Computed values

When the reaction N-H* + Hf(NEtMe)4 → N-Hf(NEtMe)3* + HNEtMe (Hf(NEtMe)4 = tetrakis(ethylmethylamido)hafnium) at a full inhibitor layer of acetylacetone (enol) (bound by Hacac + NH2* → C5H7O2* + NH3; 3.4 per nm²), less one molecule per cell, on a-Si$_{3}$N$_{4}$ with 4.3 NH$_{2}$/nm² and 4.3 NH/nm² (surface cell area 1.16 nm², p = 10 Pa) is calculated with transition-state theory on r2SCAN+rVV10 (remark: not checked against measurements; crowded by its periodic images; from a constrained structure, not a true saddle; its edge-sharing tetrahedra may be unusually reactive; one patch of a glass that a learned potential made; the slab has a lower form; with estimated vibrations), the Arrhenius activation energy of the reaction from the adsorbed state at 250 °C is 2.60 eV, the log10 of the forward prefactor in s⁻¹ at 250 °C, with the adsorbed state as the initial state is 13.1 and the log10 of the forward rate constant from the adsorbed state (s⁻¹) at 250 °C is -11.9.